DFT results

1. H|Si2Ge1|Cl at −1.5% strain with 20×10¹² electrons per cm²: our DFT code (LDA, charged gate) Stark shift ΔEg -96 meV, capacitance equivalent thickness 1.64 nm
2. CCH|Si1Ge3Si1|H at +2.1% strain with 4×10¹² holes per cm²: our DFT code (LDA, charged gate) Stark shift ΔEg -17 meV, gate bias voltage 0.811 V, capacitance equivalent thickness 2.20 nm
3. H|Si1Ge1|H at +0.27% strain with 19.35×10¹² holes per cm²: Quantum ESPRESSO (PBE, charged gate) Stark shift ΔEg -34 meV, gate bias voltage -1.54 V, capacitance equivalent thickness 1.77 nm
4. H|Ge2Si1|H at −0.98% strain with 6×10¹² electrons per cm²: our DFT code (LDA, charged gate) Stark shift ΔEg 26 meV, gate bias voltage 1.33 V, capacitance equivalent thickness 1.80 nm
5. CH3|Ge2|H at +1.5% strain with 8×10¹² holes per cm²: r2SCAN Stark shift ΔEg 1 meV, gate bias voltage -0.0452 V, capacitance equivalent thickness 1.73 nm
6. thin H–Si3–H layer compressed by 1% and carrying 1.5×10¹³ excess electrons per square centimeter: our DFT code (LDA, rigid bands) Stark shift ΔEg -13 meV, capacitance equivalent thickness 1.71 nm
7. Br|Si1Ge3Si1|Cl at +1.5% strain with 15×10¹² electrons per cm²: r2SCAN Stark shift ΔEg -41 meV, gate bias voltage 1.15 V, capacitance equivalent thickness 1.61 nm
8. Br|Ge4|Cl at −0.7% strain with 10×10¹² holes per cm²: our DFT code (LDA, charged gate) Stark shift ΔEg -22 meV, gate bias voltage -1.62 V
9. H|Si4|Br at +1.5% strain with 17×10¹² electrons per cm²: our DFT code (LDA, rigid bands) Stark shift ΔEg -88 meV, gate bias voltage 1.75 V, capacitance equivalent thickness 1.76 nm
10. CN/Ge2/CH3 under 2.5% compressive strain at an electron density of 1.2×10¹³ cm⁻²: VASP (PBE, rigid bands) Stark shift ΔEg 0 meV, gate bias voltage -1.79 V, capacitance equivalent thickness 1.86 nm
11. CCH|Si1Ge2Si1|H at +0.5% strain with 4×10¹² holes per cm²: our DFT code (LDA, charged gate) Stark shift ΔEg -25 meV, gate bias voltage 0.913 V, capacitance equivalent thickness 2.17 nm
12. H|Si2|Br at −1.5% strain with 5×10¹² electrons per cm²: our DFT code (LDA, rigid bands) Stark shift ΔEg -36 meV
13. Br/Ge1Si1/CN under 2% tensile strain at an electron density of 2.5×10¹³ cm⁻²: VASP (PBE, rigid bands) Stark shift ΔEg 38 meV, gate bias voltage 1.46 V, capacitance equivalent thickness 1.45 nm
14. Br|Si6|H at +1.5% strain with 24×10¹² holes per cm²: our DFT code (LDA, charged gate) Stark shift ΔEg -8 meV, gate bias voltage -2.57 V, capacitance equivalent thickness 1.37 nm
15. H|Ge2|Br at +1% strain with 21×10¹² electrons per cm²: VASP (PBE, rigid bands) Stark shift ΔEg -66 meV, gate bias voltage 2.61 V, capacitance equivalent thickness 1.90 nm
16. Br/Si3/H slab with a sheet hole concentration of 20×10¹² cm⁻²: VASP (PBE, rigid bands) Stark shift ΔEg 34 meV, capacitance equivalent thickness 1.47 nm